interstitial H in amorphous In-Si-Zn oxide (In:Si:Zn = 3:1:2) by DD-PBE0 (remark: a learned potential made the glass; not checked against measurements) => sample-to-sample spread (1σ) in the +1/-1 transition level, with each charge at its most stable site and only the hydride form at charge -1 0.15 eV
amorphous indium magnesium oxide (In:Mg = 5:1 in atomic ratio) with interstitial hydrogen by HISS (remark: a learned potential made the glass; not checked against measurements; some of its traps are shallow in r2SCAN, and may ionise in a larger cell) => sample-to-sample standard deviation of the +1/-1 charge-state transition level, between the ground-state sites of each charge 0.18 eV